pristine ruthenium (0001) substrate, Cr atom (in C4CrO4; bonded to 4 C, and to 3 Ru of the surface) of reacted Cr(CO)6 (split into C4CrO4 (on Ru) and 2 × CO (on Ru)), surface concentration Γ = 0.99 nm⁻²
functional: r²SCAN ΔSCF on r²SCAN+rVV10 geometries
remark: not checked against measurements; other products may be lower; less sure for a transition metal in a compound
work-function-corrected Cr 2p3/2 binding energy shift vs. Cr with 6 bonded C neighbours in Cr(CO)6 vapour (Φ of the adsorbate-free surface added): -2.95 eV
initial-state Cr 2p3/2 binding energy shift (vs. Cr bound to 6 C in gaseous Cr(CO)6, work function of the adsorbate-free surface added): -0.13 eV
core-hole screening part of ΔEB(Cr 2p3/2) relative to Cr coordinated by 6 C in Cr(CO)6(g), with the adsorbate-free work function Φ added: -2.82 eV